formula	symmetry	functional	surface energy σ [J m⁻²]
Sc2Au2Tl(201) surface	#127	r2SCAN+rVV10	1.3